Simulation summary

At the LDA on r²SCAN+rVV10 geometries level, a free-standing (100) slab of antipolar orthorhombic (Pbca) ZrO₂ with 6 cation layers (orientation given in the axes of a 10.1 × 5.3 × 5.1 Å cell, both faces clean) (remark: not checked against measurements) shows an E_surf (mean of both faces) of 1.9 J m-2, an energy above the bulk monoclinic (P21/c) polymorph of 569.0 meV per cation, an energy of the parent bulk crystal relative to the bulk monoclinic (P21/c) phase of 26.4 meV per cation and a magnitude of the vacuum-level step across the film of 0.00 eV.